Calculated properties

## decomposition of surface-bound RuH(PF3)2 to surface-bound Ru(PF3)2 and hydrogen adatom on Ru(0001)
optB88-vdW//rev-vdW-DF2 results
remark: this method puts whole depositions too far uphill; a bond is so stretched that an adsorbate may be little more than its pieces; a ligand is bound by another atom than usual
ΔE_rxn (species adsorbed separately): -0.06 eV